Relaxed structures from a DFT study of these cases:
- bulk polar (Pca21) Hf0.5Zr0.5O2; ordered alloy, at +1% biaxial strain in its (001) plane
- bulk rock-salt TiN; stress-free
- a shorted capacitor of polar (Pca21) Hf0.5Zr0.5O2 (001) between Ti-ended TiN(111) electrodes; 8 cation planes thick, ordered alloy, at +1% biaxial strain, rock-salt TiN strained to fit the film, abrupt single-domain model

They can include metastable forms, forms that only their symmetry keeps from distorting, and reference structures, such as a clean host or a free molecule. Many lattices were held, and may come from another functional. Learned potentials proposed many of the starting structures, and made any amorphous part.

A periodic stack of film and electrode (24 Hf, 30 N, 96 O, 40 Ti and 24 Zr atoms), relaxed in r2SCAN+rVV10 with its third lattice vector free:
214
Lattice="5.2978 0 0 0.0046 15.2563 0 0.7875 1.381 29.8297" pbc="T T T"
Zr 2.629 2.557 0.032
Hf 5.281 10.026 0.002
Hf 0.046 15.119 0.059
O 0.842 6.547 0.728
O 3.551 11.028 0.674
O 0.899 11.679 0.72
O 3.582 0.919 0.781
O 0.923 1.452 0.843
O 3.473 5.865 0.81
O 4.18 8.563 1.039
O 1.515 8.997 1.044
O 1.486 3.917 1.112
O 4.24 13.741 1.107
O 4.195 3.544 1.231
O 1.574 14.07 1.207
Hf 0.23 7.611 2.411
Zr 2.89 10.018 2.384
Hf 0.275 12.717 2.45
Hf 0.244 2.552 2.495
Zr 2.887 4.916 2.513
Zr 2.915 15.13 2.473
O 2.03 1.548 3.24
O 4.651 5.965 3.242
O 1.985 6.624 3.178
O 4.668 11.044 3.165
O 2.017 11.701 3.176
O 4.687 0.873 3.255
O 3.936 8.653 3.626
O 1.266 9.001 3.63
O 1.275 3.918 3.716
O 3.962 13.73 3.684
O 1.288 14.083 3.724
O 3.958 3.548 3.752
Zr 2.572 7.621 4.935
Hf 5.221 10.008 4.92
Zr 2.576 2.527 5.02
Hf 5.207 4.918 4.995
Zr 2.576 12.707 4.967
Hf 5.231 15.08 4.994
O 3.457 10.999 5.647
O 3.462 0.828 5.725
O 3.438 5.908 5.684
O 0.797 6.605 5.691
O 0.8 11.689 5.691
O 0.801 1.503 5.752
O 1.503 3.906 6.246
O 4.188 8.628 6.165
O 1.515 8.999 6.168
O 4.185 13.708 6.234
O 1.52 14.078 6.245
O 4.179 3.54 6.264
Hf 0.244 7.632 7.446
Zr 2.894 10.02 7.447
Hf 0.253 2.541 7.516
Zr 2.898 4.924 7.501
Hf 0.269 12.719 7.483
Zr 2.906 15.093 7.516
O 2.021 1.541 8.236
O 4.675 5.937 8.206
O 2.017 6.641 8.152
O 4.687 11.025 8.166
O 2.031 11.732 8.185
O 4.672 0.861 8.267
O 3.955 8.639 8.68
O 1.287 9.01 8.683
O 3.958 3.548 8.772
O 1.29 3.914 8.772
O 3.972 13.723 8.768
O 1.297 14.091 8.776
Zr 2.569 7.617 9.949
Hf 5.221 10.008 9.943
Zr 2.573 2.54 10.04
Hf 5.197 4.901 10.009
Zr 2.568 12.723 10.023
Hf 5.222 15.074 10.038
O 3.442 10.984 10.614
O 3.419 5.898 10.685
O 0.772 6.611 10.658
O 0.791 11.691 10.736
O 3.463 0.837 10.777
O 0.805 1.504 10.789
O 4.169 8.634 11.179
O 1.492 8.986 11.179
O 4.169 3.534 11.296
O 1.496 3.902 11.291
O 4.189 13.708 11.302
O 1.513 14.094 11.309
Hf 5.52 7.613 12.431
Zr 2.866 10.023 12.413
Hf 5.549 2.538 12.542
Zr 2.882 4.954 12.537
Hf 5.601 12.72 12.557
Zr 2.931 15.102 12.574
O 1.969 6.654 13.145
O 4.68 5.911 13.173
O 4.635 11.039 13.18
O 2.098 11.762 13.153
O 4.693 0.853 13.346
O 2.01 1.534 13.342
O 3.905 8.649 13.676
O 1.245 9.021 13.676
O 3.955 3.508 13.821
O 1.282 3.936 13.818
O 4.043 13.707 13.827
O 1.384 14.12 13.864
Hf 5.133 9.953 14.914
Hf 5.078 4.892 15.041
Zr 2.454 7.71 15
Zr 2.492 2.653 15.106
Zr 2.595 12.698 15.097
Hf 5.224 15.004 15.103
O 0.887 11.633 15.447
O 3.323 5.92 15.469
O 0.753 6.481 15.839
O 3.792 1.139 15.939
O 1.133 1.235 16.067
O 4.038 8.612 16.142
O 3.777 11.226 16.092
O 1.283 9.107 16.184
O 1.148 3.801 16.323
O 4.032 13.84 16.327
O 3.846 3.719 16.425
O 1.357 13.885 16.417
Zr 2.347 5.405 17.224
Hf 5.108 2.311 17.329
Hf 5.327 12.349 17.26
Hf 5.517 7.841 17.494
Zr 2.587 15.287 17.454
Zr 2.843 9.737 17.558
O 1.664 11.379 17.98
O 3.423 1.806 18.631
O 0.769 6.187 18.67
O 3.234 13.901 18.807
O 0.648 3.314 18.871
O 3.29 4.774 18.898
Ti 1.504 10.919 19.904
Ti 4.267 15.461 19.944
Ti 1.614 1.743 19.973
Ti 4.275 6.315 19.984
Ti 1.637 7.882 19.992
Ti 4.233 9.386 20.037
Ti 4.189 12.522 20.038
Ti 4.18 3.3 20.06
Ti 1.513 4.781 20.076
Ti 1.614 13.964 20.067
N 5.132 1.757 21.096
N 2.483 6.326 21.109
N 5.138 7.862 21.112
N 2.458 9.412 21.141
N 5.097 10.93 21.11
N 2.423 12.408 21.102
N 5.103 13.959 21.139
N 2.483 15.479 21.13
N 2.437 3.28 21.155
N 5.079 4.809 21.161
Ti 3.342 1.739 22.284
Ti 0.701 3.274 22.318
Ti 3.355 4.834 22.318
Ti 0.685 6.361 22.303
Ti 3.341 7.867 22.312
Ti 0.705 9.387 22.287
Ti 3.313 10.914 22.294
Ti 0.692 12.423 22.303
Ti 3.345 13.958 22.34
Ti 0.654 15.492 22.289
N 1.572 1.744 23.513
N 4.222 3.285 23.524
N 1.575 4.821 23.538
N 4.214 6.354 23.544
N 1.579 7.874 23.537
N 4.229 9.393 23.537
N 1.574 10.915 23.54
N 1.568 13.948 23.543
N 4.229 15.48 23.529
N 4.208 12.429 23.551
Ti 5.091 1.765 24.747
Ti 2.454 15.476 24.732
Ti 2.47 3.286 24.756
Ti 5.105 4.83 24.75
Ti 2.45 6.331 24.793
Ti 5.116 7.862 24.769
Ti 2.456 9.388 24.78
Ti 5.09 10.918 24.783
Ti 2.449 12.436 24.807
Ti 5.137 13.94 24.765
N 3.368 1.777 25.891
N 0.714 3.278 25.9
N 5.985 15.472 25.929
N 3.32 4.815 25.961
N 5.976 6.343 25.972
N 3.327 7.869 25.963
N 0.714 9.4 25.975
N 3.365 10.902 26.013
N 5.969 12.427 25.965
N 3.315 13.964 25.978
Ti 1.624 1.745 26.968
Ti 4.271 3.302 26.991
Ti 1.605 10.937 27.034
Ti 4.204 15.514 27.012
Ti 1.514 4.786 27.061
Ti 4.206 6.361 27.071
Ti 1.514 7.892 27.093
Ti 4.265 9.333 27.065
Ti 4.243 12.477 27.094
Ti 1.454 13.953 27.138
O 5.191 1.756 28.16
O 2.523 3.227 28.171
O 5.146 7.769 28.339
O 4.963 14.087 28.32
O 4.974 4.806 28.411
O 2.287 15.533 28.413
Zr 3.371 14.04 29.749
Hf 5.944 6.363 29.781
Zr 3.377 8.872 29.771
